Computed values

* CoHfYAs<sub>2</sub> in P6<sub>3</sub>mc: HSE calculated E<sub>gap</sub> 0.30 eV
* Ba2Rh in P-3m1, (10-10) surface, 15.4 Å film: r²SCAN calculated E<sub>gap</sub> 0.00 eV
* MgSc2Ir, (110) film, about 9 Å thick (on the ordered crystal's own axes): HSE calculated E<sub>gap</sub> 0.00 eV
* BeMgSe<sub>2</sub> (110) in I-42d, 6.0 Å slab: HSE calculated E<sub>gap</sub> 3.37 eV
* ordered Ga<sub>0.2</sub>Al<sub>0.8</sub>P<sub>0.4</sub>As<sub>0.6</sub> (11-20) in R3m, 4.0 Å slab: rMGGAC calculated E<sub>gap</sub> 2.80 eV
* AuNb<sub>4</sub> (001) in C2/m, 5.4 Å slab: HSE calculated E<sub>gap</sub> 0.00 eV
* Ni<sub>3</sub>Sc<sub>2</sub>Ge<sub>2</sub> in Cm: PBEsol+DMFT calculated E<sub>gap</sub> 0.00 eV
* YNiSiN, (100) film, about 7 Å thick (on the ordered crystal's own axes), with Fe for the outermost Ni: r²SCAN calculated E<sub>gap</sub> 0.00 eV
* SnRh<sub>3</sub> (100) in I4/mmm, 4.0 Å slab: r²SCAN calculated E<sub>gap</sub> 0.00 eV
* SnZn<sub>4</sub>Sc<sub>3</sub>Si in P-6: GGA-PBEsol calculated E<sub>gap</sub> 0.00 eV
* ZrNH (110) in F-43m, 5.3 Å slab: GGA-PBEsol calculated E<sub>gap</sub> 1.04 eV
* Cu<sub>12</sub>Nb<sub>2</sub>Ti in I4/m: EV93 calculated E<sub>gap</sub> 0.00 eV
* Sc4TiN4 in I4/m, (100) surface, 13.9 Å film: GGA-PBEsol calculated E<sub>gap</sub> 0.00 eV
* LaGeI in P-3m1, freestanding sheet, layer count 2: rVV10 calculated E<sub>gap</sub> 0.00 eV
* AsSeCl in C2/m: r²SCAN+D3(BJ) calculated E<sub>gap</sub> 1.16 eV
* Zn<sub>4</sub>AgSr<sub>5</sub> in P4/mmm: HISS calculated E<sub>gap</sub> 0.00 eV
* Co<sub>4</sub>TaTi<sub>3</sub>Si<sub>4</sub> in Pmm2: HISS calculated E<sub>gap</sub> 0.00 eV
* NbTiHfSi<sub>6</sub> (110) in Imm2, 6.9 Å slab: HSE calculated E<sub>gap</sub> 0.00 eV
* NiCu<sub>3</sub>Pt<sub>3</sub>Co in C2: GGA-PBEsol (remark: doubtful: it relaxed to a cell whose proportions differ from the given one's by over 8%) calculated E<sub>gap</sub> 0.00 eV
* ordered Hf<sub>0.5</sub>Zr<sub>0.5</sub>STe in P2/m, freestanding sheet, number of layers: 1: r²SCAN+D3(BJ)-ATM calculated E<sub>gap</sub> 0.00 eV
* Zn4Sn4PNAs6 in P1: PBEsol+D3(BJ) calculated E<sub>gap</sub> 0.00 eV
* Pd<sub>3</sub>Ta, film with its surfaces parallel to the (10-10) planes, thickness ≈ 14 Å, indexed as {10-10} in the underlying hexagonal cell, Au substituted for the outermost Pd: HSEsol calculated E<sub>gap</sub> 0.00 eV
* PbSnTi<sub>2</sub>Ta<sub>4</sub> in C2: HSE calculated E<sub>gap</sub> 0.00 eV
* InAgLaSr, film with its surfaces parallel to the (110) planes, around 8 Å in thickness: HISS+SOC calculated E<sub>gap</sub> 0.00 eV
* ordered Sr<sub>0.8</sub>Ca<sub>0.2</sub>Te in I4/mmm: N12 calculated E<sub>gap</sub> 1.63 eV
* Zr3SeS in Cmcm: HSE calculated E<sub>gap</sub> 0.00 eV
* Co<sub>3</sub>Ti, film with its surfaces parallel to the (0001) planes, around 8 Å in thickness: PBEsol+DMFT calculated E<sub>gap</sub> 0.00 eV
* SnZrS<sub>4</sub> in P2<sub>1</sub>/m, freestanding sheet, layer count 2: TASK calculated E<sub>gap</sub> 2.06 eV
* WTa<sub>2</sub>Te<sub>4</sub>S<sub>2</sub> in Cm: SG4 calculated E<sub>gap</sub> 0.00 eV
* SnTiZr, film with its surfaces parallel to the (001) planes, film thickness ~8 Å, plane indexed on the ordered lattice, Si replacing the outermost Sn atoms: HSE calculated E<sub>gap</sub> 0.00 eV
* ordered In<sub>0.8</sub>Al<sub>0.1</sub>Ga<sub>0.1</sub>P<sub>0.6</sub>Sb<sub>0.4</sub> in C2: revM11 calculated E<sub>gap</sub> 5.25 eV
* ordered MgPbSe<sub>1.5</sub>Te<sub>0.5</sub> (010) in P1, 8.3 Å slab: HISS+SOC calculated E<sub>gap</sub> 1.75 eV